Calculations on the etch step (*N)2Si(OH)2 + H2O(g) + H2O(g) → (*N)Si(OH)3 + *NH + H2O(g) (H2O breaking the Si-N back bond, with a second H2O as the proton's relay; once the site has reacted with 1 H2O) on Si3N4 (amorphous, surface NH2: 4.3 nm⁻², surface NH: 4.3 nm⁻²) (at the Si that starts bonded to O at 1.63, O at 1.66, N at 1.75 and N at 1.79 Å, whose 1.75 Å bond breaks, 1.16 nm² cell) with RPBE//r²SCAN+rVV10 (remark: not checked against measurements; one patch of a glass that a learned potential made; one site of one small amorphous model; the surface is metastable, as it has a lower form) yield an energy of co-adsorption of both molecules prior to reaction (exothermic negative) of -0.40 eV and a reaction energy from separated reactants to separated products at the most favorable site found of -0.86 eV.
With r²SCAN+rVV10, we obtain for the etch step (*O)SiF3 + HF(g) + MeOH(g) → *OH + CH3OH(g) + SiF4(g) (HF breaking the last Si-O back bond, with MeOH as the proton's relay; once the site has reacted with 1 HF) on geminal-silanol-terminated α-quartz SiO2(0001) (9.7 OH nm⁻²) (1.44 nm² cell) (remark: not checked against measurements) an energy of co-adsorption of both molecules prior to reaction (exothermic negative) of -1.41 eV, a reaction energy from separated reactants to separated products of -0.20 eV, a ΔE (separated reactants → adsorbed products) of -0.96 eV and a ΔE for desorbing both volatile reaction products of 0.76 eV.
With RPBE//r²SCAN+rVV10, we obtain for the etch step (*Ge)GeH2F + HF(g) + H2O(g) → *GeH + GeH2F2(g) + H2O(g) (HF breaking the last Ge-Ge back bond, with H2O as the proton's relay) on Ge(111) with a monolayer of H (one on each outermost Ge atom) (1.25 nm² cell) (remark: not checked against measurements) an energy of co-adsorption of both molecules prior to reaction (exothermic negative) of -0.35 eV, a reaction energy from separated reactants to separated products of -0.25 eV, a ΔE (separated reactants → adsorbed products) of -0.10 eV and a ΔE for desorbing both volatile reaction products of -0.15 eV.